When a (11-20) slab of ordered AlP0.5As0.5 (#160) (13.8 Å thick film) is calculated with PW91, the IP is 5.39 eV.
When a (001) slab of BiGaO3 (#12) (13.8 Å thick film) is calculated with HSE06@PBE, the IP is 6.12 eV.
When a free-standing 2D crystal of 2H-tungsten ditelluride (4 ML) is calculated with GGA-PBE, the IP is 4.54 eV.
When a (111) slab of lithium oxide (Li2O) (#225) (13.2 Å thick film) is calculated with LDA, the IP is 4.42 eV.
We ran GGA-PBEsol on a (010) slab of ordered Sb2Se1.5Te1.5 (#12) (6.2 Å thick film) (remark: doubtful: the cell's symmetry or starting geometry may have kept it from a lower structure) and found that its IP is 4.77 eV.
We ran GGA-PBEsol on a (11-20) slab of HgSeTeZn (#156) (8.5 Å thick film) and found that its IP is 5.28 eV.
We ran GGA-PBEsol on a (110) slab of tetragonal lanthanum vanadate (5.3 Å thick film) and found that its IP is 7.20 eV.
We ran r²SCAN on a (001) slab of KNa2S4Sb (#121) (3.9 Å thick film) and found that its IP is 6.46 eV.
When a (001) slab of rock salt magnesium sulfide (7.8 Å thick film) is calculated with r²SCAN, the IP is 5.81 eV.
We ran r²SCAN+D3(BJ)+SOC on a (110) slab of gallium arsenide (GaAs) (4.1 Å thick film) and found that its IP is 5.48 eV. When it is measured, the ionisation energy is 5.5 eV (zinc blende, single crystal, (110) face, cleaved in UHV).
We ran LDA on a free-standing 2D crystal of Hf3S4Se2 (#12) (2 ML) and found that its IP is 6.00 eV.
We ran HSE06@PBE on a (010) slab of M'-yttrium tantalate (11.1 Å thick film) and found that its IP is 8.77 eV.
We ran LDA on a (101) slab of H4Li2Pd (#139) (3.7 Å thick film) and found that its IP is 5.56 eV.
When the (110) surface of ThSiO4 (I41/amd) (5.0 Å film) is calculated with HSE06, the IP is 7.88 eV.
When a (11-20) slab of AsGa2InSb2 (#156) (6.6 Å thick film) is calculated with r²SCAN+D4, the IP is 4.99 eV.
We ran r²SCAN on a (010) slab of GaIn2P3 (#44) (18.2 Å thick film) and found that its IP is 5.27 eV.